1. F$_3$O$_3$TaZr (space group R3): r2SCAN meta-GGA magnetic moment 0.00 μB per atom
2. BFe$_4$Y (space group P6/mmm): r2SCAN meta-GGA magnetic moment 1.40 μB per atom
3. Br$_4$PdRb$_2$ (space group C2/m): r2SCAN meta-GGA magnetic moment 0.00 μB per atom
4. As$_2$Ba$_3$O$_{12}$Tc$_3$ (space group P31m): r2SCAN meta-GGA magnetic moment 0.00 μB per atom
5. Co$_4$MgP$_2$ (space group P4$_2$/mnm): r2SCAN meta-GGA magnetic moment 0.00 μB per atom
6. N$_3$ThV (space group Pm$\bar{3}$m): r2SCAN meta-GGA magnetic moment 0.00 μB per atom
7. Sb$_3$Ti$_4$ (space group I$\bar{4}$3d): DFT (PBE) magnetic moment 0.00 μB per atom
8. MnNiSe$_2$ (space group R3m): r2SCAN+rVV10 magnetic moment 0.79 μB per atom
9. AsLiMgPt (space group F$\bar{4}$3m): r2SCAN meta-GGA magnetic moment 0.00 μB per atom
10. As$_3$Pd$_5$Sr (space group Cmcm): r2SCAN meta-GGA magnetic moment 0.00 μB per atom
11. As$_2$Fe$_3$P$_4$ (space group Pnnm): r2SCAN meta-GGA magnetic moment 0.00 μB per atom
12. Ce$_2$Co$_3$Ni (space group R$\bar{3}$m): DFT (PBE) magnetic moment 0.00 μB per atom
13. LiNiO$_4$Ru (space group P2/c): r2SCAN+U (remark: the magnetic order is undecided) magnetic moment 0.00 μB per atom
14. BInO$_2$ (space group R3): r2SCAN meta-GGA magnetic moment 0.00 μB per atom
15. C$_4$HfTa$_2$U (space group R$\bar{3}$m): r2SCAN meta-GGA (remark: the magnetic order is undecided) magnetic moment 0.00 μB per atom
16. Cs2KLiBr4 (space group P42/mcm): r2SCAN+rVV10 magnetic moment 0.00 μB per atom